Calculated properties

[r2SCAN on r2SCAN+rVV10 geometries] a-Al2O3 with OH coverage of 7.2 nm⁻², surface Al atom (bonded to 5 O, and to F of the adsorbate; 2.0 Å below the adsorbate-free surface's top heavy atom) beside intact adsorbed SiMe3F, surface coverage 0.90 nm⁻² (remark: one small patch, and a learned potential made the glass; the surface is metastable, as it has a lower form): atoms-in-molecules (AIM) charge on Al in the ground state = 2.53 e, net Bader charge of the core-ionized aluminum atom, core-hole charge included = 2.99 e